DFT results

r2SCAN+SOC gives a neutral Mg interstitial in Mg3ZnAl3Ge2 [P31m] (27-atom cell) a DOS within ~0.4 eV of E_F of 0.311 states/eV per atom. GGA-PBEsol predicts that Sc3RuPt2 [P4/mmm] has a formation enthalpy of -1.0 eV/atom.